DFT results

O2 Se1 (No. 4) by r2SCAN+D3(BJ) → ΔE<sub>f</sub> -0.72 eV/atom; vs experiment: O2 Se1 (P42/mbc): formation enthalpy = -53.9 kcal/mol (298 K)
As1 Br1 Te1 (No. 156) by PET-OMat-S+D3(BJ) (machine-learned potential) → minimum optical phonon frequency ω<sub>min</sub> at the Γ point (imaginary modes negative) 77.86 cm-1
CaGeTe2 (Fd-3m) by DFT (PBEsol) → energy relative to the R-3m ordering 1.069 meV per atom
Hf1 Ni1 Si4 Zr2 (No. 6), on the lattice of HfTi2NiSi4 by LAK → density of electronic states g(E) within roughly 0.2 eV on either side of the Fermi level 0.401 states/eV per atom
Al12 Y1 (No. 225) by DFT (r2SCAN) → Voigt-Reuss-Hill Poisson ratio ν<sub>VRH</sub> 0.375
Cr3 Ni1 (No. 223) by MS-PBEl → density of electronic states g(E) within roughly 0.2 eV on either side of the Fermi level 1.396 states/eV per atom
Fe2Se3O12 (P21/c) by DFT (r2SCAN) (remark: not the ground state) → maximum local spin moment 4.081 Bohr magnetons
Mg1 Se2 Sn1 (No. 26) by OFR2 (remark: doubtful: it includes the strain energy of another functional's geometry) → ΔE<sub>f</sub> -0.76 eV/atom
quaternary Heusler CrFeCoGe by MACE-MPA-0 (machine-learned potential) → Hill shear modulus 49.38 GPa, E<sub>VRH</sub> 135.8 GPa, C11 203.4 GPa, C12 171.0 GPa, C44 99.49 GPa, Voigt-Reuss-Hill Poisson ratio ν<sub>VRH</sub> 0.376
S1 Se3 Sn1 Zr1, two-dimensional structure, +1% uniaxial strain in its plane, at right angles to a shortest lattice vector by DFT (r2SCAN) (remark: doubtful) → shortest Sn–X distance (X in the first shell) 2.600 Å
Al1 Cd1 S1 Sb1 (No. 160) by DFT (r2SCAN) → hole eff. mass (directional harmonic avg.) 0.227 m₀
Ag1 K1 O2 (No. 47) by hybrid DFT (HSE06) → mean atomic volume 16.1 Å3/atom